Task: estimate the r2SCAN result for Ti5Ru6As [Immm].
Answer: Fermi-level DOS projected onto Ti 3d orbitals (per eV per Ti atom) 0.41, Fermi-level DOS projected onto Ru 4d orbitals (per eV per Ru atom) 0.10, Fermi-level DOS projected onto As 4s orbitals (per eV per As atom) 0.042 and Fermi-level DOS projected onto As 4p orbitals (per eV per As atom) 0.009

Task: estimate the r²SCAN+rVV10 result for Bi2N2Th3 [C2/m, #12].
Answer: Fermi-level DOS projected onto Th 6d orbitals (per eV per Th atom) 0.024, Fermi-level DOS projected onto Th 5f orbitals (per eV per Th atom) 0.012, Fermi-level DOS projected onto Bi 6s orbitals (per eV per Bi atom) 0.00, Fermi-level DOS projected onto Bi 6p orbitals (per eV per Bi atom) 0.033 and Fermi-level DOS projected onto N 2p orbitals (per eV per N atom) 0.001

Task: estimate the r2SCAN result for Y2Cu4P5 [I4/mmm].
Answer: Fermi-level DOS projected onto Y 4d orbitals (per eV per Y atom) 0.18, Fermi-level DOS projected onto Cu 3d orbitals (per eV per Cu atom) 0.15 and Fermi-level DOS projected onto P 3p orbitals (per eV per P atom) 0.30

Q: What does r2SCAN give for NiAs-type TiSe [P63/mmc]?
A: The Fermi-level DOS projected onto Ti 3d orbitals (per eV per Ti atom) is 1.03 and the Fermi-level DOS projected onto Se 4p orbitals (per eV per Se atom) is 0.066.

Task: estimate the r2SCAN result for B2Mn3Y [P6/mmm, #191].
Answer: Fermi-level DOS projected onto Y 4d orbitals (per eV per Y atom) 0.49, Fermi-level DOS projected onto Mn 3d orbitals (per eV per Mn atom) 0.80 and Fermi-level DOS projected onto B 2p orbitals (per eV per B atom) 0.13

Q: What does r²SCAN+rVV10 give for La4Bi2Sb [I-42d]?
A: The Fermi-level DOS projected onto La 5d orbitals (per eV per La atom) is 1.35, the Fermi-level DOS projected onto La 4f orbitals (per eV per La atom) is 0.10, the Fermi-level DOS projected onto Bi 6s orbitals (per eV per Bi atom) is 0.008, the Fermi-level DOS projected onto Bi 6p orbitals (per eV per Bi atom) is 0.11, the Fermi-level DOS projected onto Sb 5s orbitals (per eV per Sb atom) is 0.008 and the Fermi-level DOS projected onto Sb 5p orbitals (per eV per Sb atom) is 0.11.

Task: estimate the r2SCAN result for Sc2MnFe3 [P63/mmc].
Answer: Fermi-level DOS projected onto Sc 3d orbitals (per eV per Sc atom) 0.80, Fermi-level DOS projected onto Mn 3d orbitals (per eV per Mn atom) 0.57 and Fermi-level DOS projected onto Fe 3d orbitals (per eV per Fe atom) 0.51

Q: What does r2SCAN give for FeGe2Zr3 [Pnma, #62]?
A: The Fermi-level DOS projected onto Zr 4d orbitals (per eV per Zr atom) is 0.55, the Fermi-level DOS projected onto Fe 3d orbitals (per eV per Fe atom) is 0.62, the Fermi-level DOS projected onto Ge 4s orbitals (per eV per Ge atom) is 0.005 and the Fermi-level DOS projected onto Ge 4p orbitals (per eV per Ge atom) is 0.12.

Task: estimate the r²SCAN+rVV10 result for IrLaSb2 [Cmmm, #65].
Answer: Fermi-level DOS projected onto La 5d orbitals (per eV per La atom) 0.11, Fermi-level DOS projected onto La 4f orbitals (per eV per La atom) 0.028, Fermi-level DOS projected onto Ir 5d orbitals (per eV per Ir atom) 0.071, Fermi-level DOS projected onto Sb 5s orbitals (per eV per Sb atom) 0.015 and Fermi-level DOS projected onto Sb 5p orbitals (per eV per Sb atom) 0.089

Task: estimate the r2SCAN result for AgMgSn2Se4 [P2/m].
Answer: Fermi-level DOS projected onto Ag 4d orbitals (per eV per Ag atom) 0.071, Fermi-level DOS projected onto Sn 5s orbitals (per eV per Sn atom) 0.18, Fermi-level DOS projected onto Sn 5p orbitals (per eV per Sn atom) 0.036 and Fermi-level DOS projected onto Se 4p orbitals (per eV per Se atom) 0.21

Q: What does r2SCAN give for B2Rh5SnZn2 [P4/mbm, #127]?
A: The Fermi-level DOS projected onto Rh 4d orbitals (per eV per Rh atom) is 0.32, the Fermi-level DOS projected onto Zn 3d orbitals (per eV per Zn atom) is 0.004, the Fermi-level DOS projected onto Sn 5s orbitals (per eV per Sn atom) is 0.005, the Fermi-level DOS projected onto Sn 5p orbitals (per eV per Sn atom) is 0.14 and the Fermi-level DOS projected onto B 2p orbitals (per eV per B atom) is 0.10.

Q: What does r2SCAN give for Ga3IrMg3Pd2 [P-62m, #189]?
A: The Fermi-level DOS projected onto Ir 5d orbitals (per eV per Ir atom) is 0.53, the Fermi-level DOS projected onto Pd 4d orbitals (per eV per Pd atom) is 0.12, the Fermi-level DOS projected onto Ga 4s orbitals (per eV per Ga atom) is 0.065 and the Fermi-level DOS projected onto Ga 4p orbitals (per eV per Ga atom) is 0.38.

Q: What does r2SCAN give for CaY2Mg9 [R-3m]?
A: The Fermi-level DOS projected onto Ca 3d orbitals (per eV per Ca atom) is 0.78 and the Fermi-level DOS projected onto Y 4d orbitals (per eV per Y atom) is 1.91.

Q: What does r2SCAN give for Ti4Ni3Zn [R-3m]?
A: The Fermi-level DOS projected onto Ti 3d orbitals (per eV per Ti atom) is 1.12, the Fermi-level DOS projected onto Ni 3d orbitals (per eV per Ni atom) is 0.53 and the Fermi-level DOS projected onto Zn 3d orbitals (per eV per Zn atom) is 0.022.

Task: estimate the r2SCAN result for B2Pd3Pt [Pm, #6].
Answer: Fermi-level DOS projected onto Pd 4d orbitals (per eV per Pd atom) 0.19, Fermi-level DOS projected onto Pt 5d orbitals (per eV per Pt atom) 0.21 and Fermi-level DOS projected onto B 2p orbitals (per eV per B atom) 0.22

Task: estimate the r2SCAN result for Pt2Ag5 [C2/m].
Answer: Fermi-level DOS projected onto Pt 5d orbitals (per eV per Pt atom) 0.35 and Fermi-level DOS projected onto Ag 4d orbitals (per eV per Ag atom) 0.045

Task: estimate the r2SCAN result for C2Zr3 [C2/m, #12].
Answer: Fermi-level DOS projected onto Zr 4d orbitals (per eV per Zr atom) 0.54 and Fermi-level DOS projected onto C 2p orbitals (per eV per C atom) 0.081

Q: What does r2SCAN give for Ag4BaIn [F-43m, #216]?
A: The Fermi-level DOS projected onto Ba 5d orbitals (per eV per Ba atom) is 0.51, the Fermi-level DOS projected onto Ag 4d orbitals (per eV per Ag atom) is 0.047, the Fermi-level DOS projected onto In 5s orbitals (per eV per In atom) is 0.054 and the Fermi-level DOS projected onto In 5p orbitals (per eV per In atom) is 1.09.

Task: estimate the r2SCAN result for Ti5VS10 [P-1].
Answer: Fermi-level DOS projected onto Ti 3d orbitals (per eV per Ti atom) 0.82, Fermi-level DOS projected onto V 3d orbitals (per eV per V atom) 0.37 and Fermi-level DOS projected onto S 3p orbitals (per eV per S atom) 0.079

Q: What does r2SCAN give for BaNi5InP2 [P4/mmm]?
A: The Fermi-level DOS projected onto Ba 5d orbitals (per eV per Ba atom) is 0.35, the Fermi-level DOS projected onto Ni 3d orbitals (per eV per Ni atom) is 0.67, the Fermi-level DOS projected onto In 5s orbitals (per eV per In atom) is 0.12, the Fermi-level DOS projected onto In 5p orbitals (per eV per In atom) is 0.19 and the Fermi-level DOS projected onto P 3p orbitals (per eV per P atom) is 0.43.

Q: What does r2SCAN give for CaPdZn2 [Cmcm, #63]?
A: The Fermi-level DOS projected onto Ca 3d orbitals (per eV per Ca atom) is 0.52, the Fermi-level DOS projected onto Pd 4d orbitals (per eV per Pd atom) is 0.14 and the Fermi-level DOS projected onto Zn 3d orbitals (per eV per Zn atom) is 0.006.

Q: What does r2SCAN give for Co4GaGe3 [R3, #146]?
A: The Fermi-level DOS projected onto Co 3d orbitals (per eV per Co atom) is 0.21, the Fermi-level DOS projected onto Ga 4s orbitals (per eV per Ga atom) is 0.031, the Fermi-level DOS projected onto Ga 4p orbitals (per eV per Ga atom) is 0.10, the Fermi-level DOS projected onto Ge 4s orbitals (per eV per Ge atom) is 0.035 and the Fermi-level DOS projected onto Ge 4p orbitals (per eV per Ge atom) is 0.13.

Q: What does r2SCAN give for B2Ba2CaPt7 [R-3m, #166]?
A: The Fermi-level DOS projected onto Ba 5d orbitals (per eV per Ba atom) is 0.17, the Fermi-level DOS projected onto Ca 3d orbitals (per eV per Ca atom) is 0.055, the Fermi-level DOS projected onto Pt 5d orbitals (per eV per Pt atom) is 0.12 and the Fermi-level DOS projected onto B 2p orbitals (per eV per B atom) is 0.16.

Q: What does r2SCAN give for Pd2AgAu3 [P4/mmm]?
A: The Fermi-level DOS projected onto Pd 4d orbitals (per eV per Pd atom) is 0.58, the Fermi-level DOS projected onto Ag 4d orbitals (per eV per Ag atom) is 0.034 and the Fermi-level DOS projected onto Au 5d orbitals (per eV per Au atom) is 0.12.

Q: What does r2SCAN give for Ir2La5Pt [Cmcm, #63]?
A: The Fermi-level DOS projected onto La 5d orbitals (per eV per La atom) is 0.68, the Fermi-level DOS projected onto La 4f orbitals (per eV per La atom) is 0.059, the Fermi-level DOS projected onto Ir 5d orbitals (per eV per Ir atom) is 0.094 and the Fermi-level DOS projected onto Pt 5d orbitals (per eV per Pt atom) is 0.060.

Task: estimate the r2SCAN result for Hf4In3N3Zr2 [C2/c, #15].
Answer: Fermi-level DOS projected onto Hf 5d orbitals (per eV per Hf atom) 0.53, Fermi-level DOS projected onto Zr 4d orbitals (per eV per Zr atom) 0.65, Fermi-level DOS projected onto In 5s orbitals (per eV per In atom) 0.011, Fermi-level DOS projected onto In 5p orbitals (per eV per In atom) 0.17 and Fermi-level DOS projected onto N 2p orbitals (per eV per N atom) 0.052

Q: What does r2SCAN give for Pd5Pt3 [I-4m2, #119]?
A: The Fermi-level DOS projected onto Pd 4d orbitals (per eV per Pd atom) is 1.37 and the Fermi-level DOS projected onto Pt 5d orbitals (per eV per Pt atom) is 1.64.

Q: What does r²SCAN+rVV10 give for Bi2LaMg [P4/nmm, #129]?
A: The Fermi-level DOS projected onto La 5d orbitals (per eV per La atom) is 0.65, the Fermi-level DOS projected onto La 4f orbitals (per eV per La atom) is 0.092, the Fermi-level DOS projected onto Bi 6s orbitals (per eV per Bi atom) is 0.021 and the Fermi-level DOS projected onto Bi 6p orbitals (per eV per Bi atom) is 0.19.

Q: What does r²SCAN+rVV10 give for Bi3Y [Pmm2, #25]?
A: The Fermi-level DOS projected onto Y 4d orbitals (per eV per Y atom) is 0.025, the Fermi-level DOS projected onto Bi 6s orbitals (per eV per Bi atom) is 0.009 and the Fermi-level DOS projected onto Bi 6p orbitals (per eV per Bi atom) is 0.085.

Q: What does r2SCAN give for Pd8AuTe2 [C2/m]?
A: The Fermi-level DOS projected onto Pd 4d orbitals (per eV per Pd atom) is 0.38, the Fermi-level DOS projected onto Au 5d orbitals (per eV per Au atom) is 0.21, the Fermi-level DOS projected onto Te 5s orbitals (per eV per Te atom) is 0.052 and the Fermi-level DOS projected onto Te 5p orbitals (per eV per Te atom) is 0.53.

Task: estimate the r2SCAN result for Mn2NbZr [P4/mmm, #123].
Answer: Fermi-level DOS projected onto Zr 4d orbitals (per eV per Zr atom) 0.92, Fermi-level DOS projected onto Nb 4d orbitals (per eV per Nb atom) 0.78 and Fermi-level DOS projected onto Mn 3d orbitals (per eV per Mn atom) 0.63

Q: What does r2SCAN give for S3Ta2 [P21/m, #11]?
A: The Fermi-level DOS projected onto Ta 5d orbitals (per eV per Ta atom) is 0.87 and the Fermi-level DOS projected onto S 3p orbitals (per eV per S atom) is 0.14.